Simulation summary

- Ba3FeNb2O9 in #12: r²SCAN+U volume 13.9 Å³ per atom